{"formula": "TaNbAsP", "sg": "#25", "xc": "PBEsol", "lattice constant a [Å]": 3.354, "lattice constant b [Å]": 3.397, "lattice constant c [Å]": 11.45, "density [g/cm³]": 9.667, "mean distance to the nearest neighbour [Å]": 2.540, "shortest distance from P to its first shell of neighbours [Å]": 2.512}
{"formula": "NaAgB₂Se₄", "sg": "#97", "case": "2 GPa", "xc": "PBEsol", "lattice constant a [Å]": 7.097, "lattice constant c [Å]": 5.545, "density [g/cm³]": 5.569, "mean distance to the nearest neighbour [Å]": 2.246, "shortest distance from Ag to its first shell of neighbours [Å]": 2.772, "longest distance from Ag to its first shell of neighbours [Å]": 3.027}
{"formula": "Fe₂CoAu", "sg": "#123", "case": "ε_biax = -3% in the (110) plane", "xc": "PBE", "lattice constant a [Å]": 3.070, "density [g/cm³]": 11.90, "mean distance to the nearest neighbour [Å]": 2.437, "shortest distance from Au to its first shell of neighbours [Å]": 2.620, "longest distance from Au to its first shell of neighbours [Å]": 3.070, "strain normal to the (110) plane [%]": 2.152}
{"formula": "TaNb3P4", "sg": "P1", "case": "C2 order", "xc": "PBEsol", "lattice constant a [Å]": 4.687, "lattice constant b [Å]": 4.687, "lattice constant c [Å]": 6.126, "density [g/cm³]": 7.792, "mean distance to the nearest neighbour [Å]": 2.517}
{"formula": "PbZrO3", "sg": "P4mm", "xc": "PBEsol", "lattice constant a [Å]": 4.117, "lattice constant c [Å]": 4.254, "density [g/cm³]": 7.977, "mean distance to the nearest neighbour [Å]": 2.134, "shortest distance from Zr to its first shell of neighbours [Å]": 1.976, "longest distance from Zr to its first shell of neighbours [Å]": 2.278, "experiment": "PbZrO3 (Pbam): density = 8.3 g/cm³"}
{"formula": "wurtzite MgO", "sg": "#186", "xc": "PBEsol", "lattice constant a [Å]": 3.301, "lattice constant c [Å]": 5.014, "density [g/cm³]": 2.829, "mean distance to the nearest neighbour [Å]": 1.974, "shortest distance from O to its first shell of neighbours [Å]": 1.974, "longest distance from O to its first shell of neighbours [Å]": 1.992, "experiment": "MgO (periclase, Fm-3m): density = 3581 kg/m³, or 3.581 g/cm³ (X-ray density)"}
{"formula": "In₆GaP₅As₂", "sg": "#107", "xc": "r2SCAN", "lattice constant a [Å]": 3.865, "lattice constant c [Å]": 39.68, "density [g/cm³]": 5.959, "mean distance to the nearest neighbour [Å]": 2.640}
{"formula": "TaNbWC₃", "sg": "#107", "xc": "PBE", "lattice constant a [Å]": 3.146, "lattice constant c [Å]": 13.33, "density [g/cm³]": 12.43, "mean distance to the nearest neighbour [Å]": 2.197}